Calculated properties

*CH$_{2}$OH → *CHOH + *H on TaSi$_{2}$(10-12) (Si-terminated); optB88-vdW//rev-vdW-DF2 (remark: the same calculation in rev-vdW-DF2 missed its lab check); E$_{TS}$ − E$_{IS}$, with the adsorbed reactant as initial state: 1.20 eV